First-principles data

formula & space group & case & functional & remark & result \\
\hline
rhombohedral ordered In1.5Ga0.5O3 & R3 & biaxial ε∥ = -3%, (0001) plane & DFT (PBE) & - & mean atomic volume 12.0 A^3/atom \\
orthorhombic ordered Sn0.5Si0.5O2 & Cmmm & biaxial ε∥ = -1.5%, (010) plane & DFT (PBEsol) & without LO-TO splitting & highest Γ-point phonon frequency 864 cm⁻¹ \\